Calculated properties

v2-sregTM gives a N-for-C substitution (NC) (site 4 of 5) in Ta₃NbC₄ [R3̄m] (4.17% N substitution) a D(E) averaged from about 0.4 eV below to about 0.4 eV above E_F of 0.326 states/eV per atom.
PBEsol predicts that La₈Sn₅Te [I4̄] has a D(E) averaged from about 0.4 eV below to about 0.4 eV above E_F of 0.793 states/eV per atom.
WC predicts that PbSiGe₂ [Amm2] has a D(E) averaged from about 0.4 eV below to about 0.4 eV above E_F of 0.115 states/eV per atom.
HSE06 predicts that a neutral Si vacancy (VSi) in CaPd₂GeSi [P4/nmm] (40-atom simulation cell) has a D(E) averaged from about 0.4 eV below to about 0.4 eV above E_F of 0.358 states/eV per atom.